Simulation summary

We ran DFT (r2SCAN) on a Ga atom (bonded to 4 O; 3.53 Å from the defect) at an O vacancy (charge 0; the missing O was bonded to 2 In and 1 Ga; nearest metals In at 1.6 Å, Ga at 1.6 Å, In at 2.3 Å, In at 3.2 Å and Ga at 3.5 Å) in amorphous ternary oxide containing indium and gallium in a mole ratio of 3 to 1 (remark: not checked against measurements; a learned potential made the glass; with the core hole its sign may differ) and found that its initial-state Ga 1s binding-energy shift (relative to its element's mean in the defect-free film) is -0.04 eV and its initial-state Ga 1s binding-energy shift (relative to the same atom without the defect) is 0.09 eV. When a Ga atom (bonded to 4 O; 3.87 Å from the defect) at an O vacancy holding two H (charge 0; as two H on metals; the missing O was bonded to 3 Ga; nearest metals Ga at 1.9 Å, Ga at 2.0 Å, Ga at 2.1 Å, Ga at 3.7 Å and Ga at 3.9 Å) in amorphous ternary oxide containing indium and gallium in a mole ratio of 1 to 5 is calculated with DFT (r2SCAN) (remark: not checked against measurements; a learned potential made the glass; with the core hole its sign may differ), the initial-state Ga 1s binding-energy shift (relative to its element's mean in the defect-free film) is 0.45 eV and the initial-state Ga 1s binding-energy shift (relative to the same atom without the defect) is 0.01 eV. We ran DFT (r2SCAN) on a Ga atom (bonded to 4 O; 2.99 Å from the defect) at interstitial H (charge -1; as a hydroxyl; nearest metals Zn at 2.6 Å, Zn at 2.7 Å, Ga at 2.7 Å, In at 2.8 Å and Ga at 2.9 Å) in amorphous In-Ga-Zn oxide (In:Ga:Zn = 1:3:2) (remark: not checked against measurements; a learned potential made the glass; metals trap two of the electrons, and in HSE06 such forms are almost never as stable as charge +1; without the cell's charged background, about 0.2 eV higher per unit of positive charge; with the core hole its sign may differ) and found that its initial-state Ga 1s binding-energy shift (relative to its element's mean in the defect-free film) is 0.31 eV and its initial-state Ga 1s binding-energy shift (relative to the same atom without the defect) is 0.11 eV. We ran DFT (r2SCAN) on a Ga atom (bonded to 4 O; 2.33 Å from the defect) at interstitial H (charge -1; as H on metal; nearest metals In at 1.8 Å, Ga at 2.3 Å, Ga at 2.5 Å, In at 3.0 Å and In at 3.1 Å) in amorphous ternary oxide containing indium and gallium in a mole ratio of 1 to 2 (remark: not checked against measurements; a learned potential made the glass; usually not the lowest form at this charge; without the cell's charged background, about 0.2 eV higher per unit of positive charge; with the core hole its sign may differ) and found that its initial-state Ga 1s binding-energy shift (relative to its element's mean in the defect-free film) is -0.11 eV and its initial-state Ga 1s binding-energy shift (relative to the same atom without the defect) is -0.02 eV. We ran DFT (r2SCAN) on a Ga atom (neighbours O at 1.89, 1.93, 1.98, 1.99 and 2.00 Å; nearest metal Ga at 2.86 Å; 2.42 Å from the defect) at interstitial H (charge +1; as a hydroxyl; nearest metals Ga at 2.4 Å, In at 2.8 Å, Ga at 2.8 Å, Ga at 3.0 Å and In at 3.1 Å) in amorphous 1:4:1 indium-gallium-zinc oxide (remark: not checked against measurements; a learned potential made the glass; without the cell's charged background, about 0.2 eV higher per unit of positive charge; with the core hole its sign may differ) and found that its initial-state Ga 1s binding-energy shift (relative to its element's mean in the defect-free film) is 0.22 eV and its initial-state Ga 1s binding-energy shift (relative to the same atom without the defect) is 0.26 eV. When a Ga atom (with a share of the trapped electrons; neighbours O at 1.91, 1.93 and 1.98 Å; nearest metal Ga at 2.45 Å; 2.26 Å from the defect) at an O vacancy holding one H (charge -1; as H on metal; the missing O was bonded to 2 In and 2 Ga; nearest metals Ga at 2.3 Å, In at 2.3 Å, Ga at 2.5 Å, In at 2.7 Å and Ga at 2.8 Å) in amorphous In-Ga oxide (In:Ga = 1:1) is calculated with DFT (r2SCAN) (remark: not checked against measurements; a learned potential made the glass; it may ionize in a larger cell; metals trap two of the electrons, and in HSE06 such forms are almost never as stable as charge +1; without the cell's charged background, about 0.2 eV higher per unit of positive charge; with the core hole its sign may differ), the initial-state Ga 1s binding-energy shift (relative to its element's mean in the defect-free film) is -0.48 eV and the initial-state Ga 1s binding-energy shift (relative to the same atom without the defect) is -0.35 eV. We ran DFT (r2SCAN) on a Ga atom (with a share of the trapped electrons; neighbours O at 1.90, 1.91 and 1.92 Å; nearest metal Ga at 2.55 Å; 1.57 Å from the defect) at an O vacancy (charge 0; the missing O was bonded to 2 In and 2 Ga; nearest metals Ga at 1.6 Å, Ga at 1.7 Å, In at 2.6 Å, In at 2.8 Å and Ga at 3.4 Å) in amorphous In-Ga oxide (In:Ga = 2:1) (remark: not checked against measurements; a learned potential made the glass; includes a lasting rearrangement of the glass; with the core hole its sign may differ) and found that its initial-state Ga 1s binding-energy shift (relative to its element's mean in the defect-free film) is 0.48 eV and its initial-state Ga 1s binding-energy shift (relative to the same atom without the defect) is 0.20 eV. We ran DFT (r2SCAN) on a Ga atom (bonded to 6 O; 2.54 Å from the defect) at interstitial H (charge +1; as a hydroxyl; nearest metals Ga at 2.5 Å, Ga at 2.5 Å, Ga at 2.6 Å, Ga at 2.8 Å and Ga at 2.8 Å) in Ga2O3 (amorphous) (remark: not checked against measurements; a learned potential made the glass; without the cell's charged background, about 0.2 eV higher per unit of positive charge; with the core hole its sign may differ) and found that its initial-state Ga 1s binding-energy shift (relative to its element's mean in the defect-free film) is -0.29 eV and its initial-state Ga 1s binding-energy shift (relative to the same atom without the defect) is 0.12 eV. When a Ga atom (bonded to 5 O; to 4 O without the defect; 3.75 Å from the defect) at an O vacancy (charge +2; the missing O was bonded to 2 Ga and 1 Zn; nearest metals Ga at 1.8 Å, Zn at 2.3 Å, Ga at 2.4 Å, Ga at 3.1 Å and Ga at 3.1 Å) in amorphous ternary oxide containing gallium and zinc in a mole ratio of 2 to 1 is calculated with DFT (r2SCAN) (remark: not checked against measurements; a learned potential made the glass; without the cell's charged background, about 0.2 eV higher per unit of positive charge; with the core hole its sign may differ), the initial-state Ga 1s binding-energy shift (relative to its element's mean in the defect-free film) is -0.09 eV and the initial-state Ga 1s binding-energy shift (relative to the same atom without the defect) is 0.05 eV. When a Ga atom (bonded to 4 O; 3.34 Å from the defect) at an O vacancy holding one H (charge +1; as H on metal; the missing O was bonded to 1 Ga and 3 Zn; nearest metals Zn at 1.8 Å, Zn at 1.9 Å, Zn at 2.8 Å, Ga at 3.0 Å and Zn at 3.2 Å) in amorphous ternary oxide containing gallium and zinc in a mole ratio of 1 to 2 is calculated with DFT (r2SCAN) (remark: not checked against measurements; a learned potential made the glass; includes a lasting rearrangement of the glass; without the cell's charged background, about 0.2 eV higher per unit of positive charge; with the core hole its sign may differ), the initial-state Ga 1s binding-energy shift (relative to its element's mean in the defect-free film) is -0.04 eV and the initial-state Ga 1s binding-energy shift (relative to the same atom without the defect) is -0.07 eV. We ran DFT (r2SCAN) on a Ga atom (with a share of the trapped electrons; neighbours O at 1.88, 1.90 and 1.96 Å; nearest metal In at 2.71 Å; 1.75 Å from the defect) at an O vacancy with one H 2.7 Å away (charge -1; as H on metal; the missing O was bonded to 2 In and 1 Ga; the metals nearest to the vacant site are In at 1.5 Å, Ga at 1.7 Å, In at 2.9 Å, Zn at 3.2 Å and In at 3.3 Å) in amorphous In-Ga-Zn oxide (In:Ga:Zn = 3:1:1) (remark: not checked against measurements; a learned potential made the glass; metals trap two of the electrons, and in HSE06 such forms are almost never as stable as charge +1; includes a lasting rearrangement of the glass; without the cell's charged background, about 0.2 eV higher per unit of positive charge; with the core hole its sign may differ) and found that its initial-state Ga 1s binding-energy shift (relative to its element's mean in the defect-free film) is 0.34 eV and its initial-state Ga 1s binding-energy shift (relative to the same atom without the defect) is 0.16 eV. We ran DFT (r2SCAN) on a Ga atom (with a share of the trapped electrons; neighbours O at 1.91, 1.92 and 1.95 Å; nearest metal In at 2.82 Å; 2.52 Å from the defect) at an O vacancy holding one H (charge -1; as H on metal; the missing O was bonded to 2 In, 1 Ga and 1 Zn; nearest metals Zn at 2.0 Å, In at 2.2 Å, In at 2.3 Å, Ga at 2.5 Å and Ga at 3.3 Å) in amorphous 4:1:1 indium-gallium-zinc oxide (remark: not checked against measurements; a learned potential made the glass; it may ionize in a larger cell; metals trap two of the electrons, and in HSE06 such forms are almost never as stable as charge +1; without the cell's charged background, about 0.2 eV higher per unit of positive charge; with the core hole its sign may differ) and found that its initial-state Ga 1s binding-energy shift (relative to its element's mean in the defect-free film) is 0.03 eV and its initial-state Ga 1s binding-energy shift (relative to the same atom without the defect) is 0.10 eV. When a Ga atom (bonded to 5 O; to 4 O without the defect; 2.52 Å from the defect) at interstitial H (charge +1; as a hydroxyl; nearest metals Ga at 2.5 Å, In at 2.6 Å, In at 2.8 Å, In at 2.8 Å and In at 3.1 Å) in amorphous 2:3:1 indium-gallium-zinc oxide is calculated with DFT (r2SCAN) (remark: not checked against measurements; a learned potential made the glass; without the cell's charged background, about 0.2 eV higher per unit of positive charge; with the core hole its sign may differ), the initial-state Ga 1s binding-energy shift (relative to its element's mean in the defect-free film) is 0.09 eV and the initial-state Ga 1s binding-energy shift (relative to the same atom without the defect) is 0.23 eV. When a Ga atom (bonded to 5 O; 3.73 Å from the defect) at an O vacancy with one H 3.9 Å away (charge -1; as H on metal; the missing O was bonded to 1 In and 2 Ga; the metals nearest to the vacant site are In at 1.4 Å, Ga at 1.7 Å, Zn at 2.2 Å, Ga at 2.8 Å and Zn at 3.6 Å) in amorphous 1:2:1 indium-gallium-zinc oxide is calculated with DFT (r2SCAN) (remark: not checked against measurements; a learned potential made the glass; metals trap two of the electrons, and in HSE06 such forms are almost never as stable as charge +1; without the cell's charged background, about 0.2 eV higher per unit of positive charge; with the core hole its sign may differ), the initial-state Ga 1s binding-energy shift (relative to its element's mean in the defect-free film) is 0.02 eV and the initial-state Ga 1s binding-energy shift (relative to the same atom without the defect) is 0.17 eV.